Simulation summary

DD-RSH-CAM run on tetragonal Al2SiTe (No. 122), hydrogen interstitial finished: (+1/-1) CTL above the VBM = 0.87 eV, (+1/-1) CTL below the CBM = 0.78 eV
HSE06 run on corundum (alumina), pair made of carbon substituting for aluminum and magnesium substituting for aluminum (remark: C_Al–Mg_Al(-4) has rearranged away from the named sites; the host may rearrange around C_Al–Mg_Al(-4); C_Al–Mg_Al(-4) may not be converged) finished: (-2/-4) CTL above the VBM = 6.45 eV, (-2/-4) CTL below the CBM = 1.66 eV
HSE06 run on monoclinic zirconia (No. 14), pair made of magnesium substituting for zirconium and scandium substituting for zirconium (remark: the host may rearrange around Mg_Zr–Sc_Zr(0)) finished: (0/-1) CTL above the VBM = 1.21 eV, (0/-1) CTL below the CBM = 4.00 eV
r2SCAN with HSE06 band edges run on orthorhombic Mg2GeSiN4 (No. 31), carbon substituting for nitrogen, site 4b at 0.24 0.81 0.09 (remark: further charges may be stable) finished: (0/-1) CTL above the VBM = 1.85 eV, (0/-1) CTL below the CBM = 2.12 eV